DFT results

| Formula | Symmetry | Method | Remark | Result | measured |
|---|---|---|---|---|---|
| Cr3Mo2 | #139 | RPA@r2SCAN | - | E_form 0.07 eV/atom | - |
| VMg5O6 | #12 | DFT-PBEsol | doubtful | orientationally averaged effective hole mass (harmonic average) 4.820 m₀ | - |
| NaCl-type SrO | - | rMGGAC | - | average electron effective mass 0.51 m₀ | electron mass 0.77 m_e (polaron, Hall mobility) |
| InNi2Co | #119 | AM05 | - | density of states N(E) averaged over approximately EF ± 0.2 eV 1.403 states/eV per atom; average vF 1.769 10⁵ m/s; near-EF spin polarization -71.35 %; maximum site-projected spin moment 1.257 μB | - |